reactant complex of the gas-phase oxidative addition Ru(Me-amd)2(CO) + HI → RuH(Me-amd)2I(CO), singlet; Me-amd: N,N'-dimethylacetamidinate; ωB97X-D3(BJ); interatomic distance R(I-H) for the bond cleaved during the reaction: 1.62 Å; I-H MBO (bond broken on reaction): 0.94; d(Ru–I) for the bond formed by the reaction: 2.63 Å; MBO of the Ru–I bond that forms in the reaction: 0.61; d(Ru–H) for the bond formed by the reaction: 3.26 Å; MBO of the Ru–H bond that forms in the reaction: 0.03